First-principles data

Q: What does HISS give for Al_Si near the SiO<sub>2</sub>/Al<sub>0.25</sub>Ga<sub>0.75</sub>N polar-face interfaces (1.7 Å on the a-SiO<sub>2</sub> side of interface 1, Al<sub>0.25</sub>Ga<sub>0.75</sub>N(0001) metal face, site bonded to 4 O atoms) (remark: one site in one model; the same calculation in HSE06 missed its lab check)?
A: The 0/-1 trap level above the Al<sub>0.25</sub>Ga<sub>0.75</sub>N valence band edge is 1.27 eV.

Q: What does HSE06 give for an Al dangling bond (backed by three N) with Si in place of the Al near the interface of Si3N4 on the polar faces of Al0.25Ga0.75N (0.7 Å into the Al0.25Ga0.75N from interface 1, the metal face, (0001), of Al0.25Ga0.75N against Si3N4) (remark: one site in one model; one charge is only metastable; the carrier is trapped on other atoms nearby; this method missed its lab check)?
A: The 0/-1 trap level above the Al<sub>0.25</sub>Ga<sub>0.75</sub>N valence band edge is 4.39 eV and the -1/-2 trap level above the Al<sub>0.25</sub>Ga<sub>0.75</sub>N valence band edge is 4.53 eV.